Crystal; Case; Theory; Remark; Change in the interfacial barrier E_C − E_F on ferroelectric switching (P away from minus toward the electrode) [eV]
(111)-oriented polar orthorhombic ZrO2 (space group Pca2_1) between short-circuited (0001)-oriented ruthenium electrodes; 6 cation planes thick, hcp Ru strained to fit the film, abrupt single-domain model, polarization counted from cubic fluorite, with 1/2 O removed and 1/2 N added for each outermost cation at its top interface, at the bottom electrode; PBEsol on r2SCAN+rVV10 geometries; "the same calculation in r2SCAN+rVV10 missed its lab check; includes any change in the interface's bonding"; -0.24
orthorhombic (Pca2_1) HfO2(001) ferroelectric capacitor with N-terminated HfN(111) electrodes at zero bias; 8 cation layers, rock-salt HfN strained to match the film, abrupt interfaces, single domain, polarization referenced to cubic fluorite; LDA on r2SCAN+rVV10 geometries; "the same calculation in r2SCAN+rVV10 missed its lab check; the electrode is strained by up to 5.8%; an electrode reconstructed; includes any change in the interface's bonding"; -0.29